Calculated properties

HSE06 hybrid DFT predicts that tetragonal Pb2Mg2SSe3 in P4mm, tetragonal (+3% biaxial strain in the (110) plane, other dimensions held) has a theoretical E_g (direct) of 1.716 eV, a strain-induced change in total energy of 12.74 meV atom⁻¹ and a mean in-plane stress σ_∥ (positive = tensile) of 2.373 GPa.
r2SCAN meta-GGA predicts that L12 LaSn3 has a theoretical energy band gap of 0.0 eV. Measurements on LaSn3 (Pm-3m) find a band gap of 0 eV (a metal, no gap).